Simulation summary

With DFT-r2SCAN, we obtain for V2AlC (R3m) a V/N of 11.8 A^3/atom. Calculations on ordered MnGa0.5Al0.5 (Pmmm, orthorhombic) with DFT-r2SCAN yield a V/N of 14.0 A^3/atom. Calculations on SrAg2FeF8 (P2/m, monoclinic) with r2SCAN+U yield a V/N of 14.3 A^3/atom. Calculations on (H3O)BePO4 (Pna2_1, orthorhombic) with DFT-r2SCAN yield a V/N of 8.7 A^3/atom.